Calculated properties

Crystal; Space group; Case; Method; Remark; Result; measured
CuNb2Sb3; P-4m2; +1.5% uniaxial strain along [001]; rev-vdW-DF2; -; average volume per atom 20.0 Å3/atom; -
LuScTe; P4/nmm; -; HSE; doubtful: it includes the strain energy of another functional's geometry; ΔE_f -0.87 eV per atom; -
CdMg2Te3; Cmc21; -; GGA-PBEsol; -; average volume per atom 33.6 Å3/atom; -
NiSi4Zr; R-3m; -; GGA-PBEsol; doubtful: the average over energy may be far from the value at the Fermi level itself, and can even change the other way; DOS near E_F (about ±0.2 eV) 0.283 states/eV per atom; -
ordered Mg0.4Zn0.6O; I4/mmm; -; SCAN; -; theoretical smallest direct gap 3.443 eV; Mg0.4Zn0.6O (alloy, wurtzite, P63mc): optical gap 4.35 eV (film, 298 K, direct-gap plot, excitonic edge, barrier layer, optical transmittance)
ordered In0.25Ga0.5Al0.25P; C2/m; -; r²SCAN; -; ⟨d_NN⟩ (P site, 6-fold coordination) 2.613 Å; -
ordered Cs0.5Rb1.5SbF5; Amm2; -; r²SCAN; -; ΔE_f -2.83 eV per atom; -
ordered Cs0.5Rb0.5Cl; P4/mmm; -; HSE; -; theoretical smallest direct gap 6.464 eV; -
Cd8SeTe7; P-42m; -; Stillinger-Weber (force field); without LO-TO splitting; highest phonon wavenumber at q = 0 (without LO–TO splitting) 226 cm-1; -
NaCl-type BaO; -; under biaxial strain of +1% in the (001) plane, other dimensions fixed; rigid-ion Morse (force field); -; lowest zone-center optical phonon frequency (negative if imaginary) 254.7 cm-1; -
IrSbTe; Pca21; -; GGA-PBEsol; -; electron band mass 0.61 mₑ; -
AsO3Sc; R3m; -; DFT-LDA; -; average volume per atom 13.8 Å3/atom; -